{"compound": "Ca2ZrO4 (0 1 0) surface", "space_group": "Pbam, No. 55", "system": "4.9 Å film", "method": "WC", "electron affinity [eV]": 0.96}
{"compound": "RbCaBrI2 (0 1 0) surface", "space_group": "P2_1/m, No. 11", "system": "4.6 Å film", "method": "r2SCAN meta-GGA", "electron affinity [eV]": 2.11}
{"compound": "Cs2NaScH6", "space_group": "Fm-3m", "system": "(110) surface, 12.5 Å film", "method": "N12-SX", "electron affinity [eV]": 1.46}
{"compound": "CaAuSb (11-20) surface", "space_group": "P6_3mc, No. 186", "system": "9.3 Å film", "method": "DFT (PBEsol)", "electron affinity [eV]": 3.55}
{"compound": "CoSBr", "space_group": "C2/m, No. 12", "system": "free-standing 2D crystal, 2 layers", "method": "rev-vdW-DF2", "electron affinity [eV]": 5.11}
{"compound": "Cd2SnO4", "space_group": "C2/m", "system": "(110) surface, 12.5 Å film", "method": "DFT-LDA", "electron affinity [eV]": 5.81}
{"compound": "gadolinium oxide (Gd2O3)", "system": "film, in (11-20) orientation,, about 7 Å thick, with Ga for the outermost Gd", "method": "DFT (PBEsol)", "electron affinity [eV]": 4.86}
{"compound": "Cd4ZnSSe4 (11-20) surface", "space_group": "R3m, No. 160", "system": "8.4 Å film", "method": "DFT-LDA", "electron affinity [eV]": 4.47}
{"compound": "BaGa3", "space_group": "P63/mmc", "system": "(10-11) surface, 3.6 Å film", "method": "r2SCAN+D3(BJ)", "electron affinity [eV]": 3.64}
{"compound": "BaAgBiTe3 (0 1 0) surface", "space_group": "P2_1/m, No. 11", "system": "9.0 Å film", "method": "HISS", "electron affinity [eV]": 3.46}
{"compound": "PbAl2ZrO6", "space_group": "P-3m1", "system": "(11-20) surface, 6.9 Å film", "method": "HISS+SOC", "electron affinity [eV]": 2.30}
{"compound": "Cs3VO2S2 (1 0 0) surface", "space_group": "Imm2, No. 44", "system": "6.5 Å film", "method": "HISS", "electron affinity [eV]": 0.87}
{"compound": "ZrSn4S10", "system": "sheet", "method": "TM", "electron affinity [eV]": 5.61}
{"compound": "SrW2O6 (0 1 0) surface", "space_group": "C2/m, No. 12", "system": "17.6 Å film", "method": "r2SCAN+rVV10", "electron affinity [eV]": 4.62}
{"compound": "SnSiO4", "space_group": "Cmmm", "system": "(010) surface, 6.4 Å film", "method": "r2SCAN meta-GGA", "electron affinity [eV]": 5.54}
{"compound": "B5SbAs4", "space_group": "R3m", "system": "(11-20) surface, 6.9 Å film", "method": "DFT (PBEsol)", "electron affinity [eV]": 4.82}